First-principles data

## α-cristobalite SiO2(101) with 4.9 single silanols per nm², band of the rock of CH3 bonded to Si (mixed with the antisymmetric Si-C stretch of CH3 bonded to Si; the 2nd highest in wavenumber of 3 such; 2 modes per cell) at the reacting site before the step O-SiMe3* + WF6 → O-WF5* + SiMe3F (earlier: SiMe3(NMe2) binds at O-H and loses NMe2 as HNMe2), 1.6 nm² cell
r2SCAN+rVV10 results
remark: such values missed their lab check in r2SCAN+rVV10
min. harmonic freq. in the band: 758 cm⁻¹
harmonic vibrational frequency of the band's highest mode: 768 cm⁻¹